Calculated properties

TM run on Ru₂Ir₂Co₅Pt (space group C2/m, #12) finished: net spin moment = 0.77 μB/atom
r2SCAN+D4 run on AgCuAl₃(110) slab (space group I4mm, #107), thickness t = 7.9 Å finished: density of states within about 0.2 eV of the Fermi energy = 0.419 states/eV per atom
MACE-MPA-0 (machine-learned potential) run on Y2CuGa (space group P4/mmm), (110) surface, 12.1 Å film finished: surface formation energy = 1.04 J/m2
r²SCAN run on tantalum diboride(110) slab (space group I4₁/amd, #141), thickness t = 11.2 Å finished: mean NN distance = 1.956 Å, distance between the top and bottom atomic planes of the slab = 10.08 Å, minimum nearest-neighbour distance = 1.687 Å